compound, theory, energy relative to the initial configuration [eV]
"Si: the Si(001) surface with 1 Br, 1 P and 1 Si added, structure 0e2a53", r2SCAN, -1.30